When I4SiSr4 (C2/m) is calculated with HSE06, on r2SCAN+rVV10's cells, the slope of the HSE06 band gap with pressure is -201 meV per GPa and the HSE06 gap's slope with the logarithm of the volume is 3.47 eV. When F6PbPt (R-3m) is calculated with HSE06, on r2SCAN's cells, the slope of the HSE06 band gap with pressure is -19 meV per GPa and the HSE06 gap's slope with the logarithm of the volume is 1.30 eV. When AgBr2Cs (Cmcm) is calculated with HSE06, on r2SCAN+rVV10's cells, the slope of the HSE06 band gap with pressure is 19 meV per GPa and the HSE06 gap's slope with the logarithm of the volume is -0.43 eV. When F6TlV (P42/mcm) is calculated with HSE06, on r2SCAN's cells, the slope of the HSE06 band gap with pressure is -345 meV per GPa and the HSE06 gap's slope with the logarithm of the volume is 7.19 eV. When Br2CsCu (C2/c) is calculated with HSE06, on r2SCAN+rVV10's cells, the slope of the HSE06 band gap with pressure is 115 meV per GPa and the HSE06 gap's slope with the logarithm of the volume is -1.94 eV. We ran HSE06, on r2SCAN's cells on F4HgPd (I4/mcm) and found that its slope of the HSE06 band gap with pressure is 46 meV per GPa and its HSE06 gap's slope with the logarithm of the volume is -4.43 eV. When Ba2GaTe5Y (Cmc21) is calculated with HSE06, on r2SCAN+rVV10's cells, the slope of the HSE06 band gap with pressure is -63 meV per GPa and the HSE06 gap's slope with the logarithm of the volume is 2.01 eV.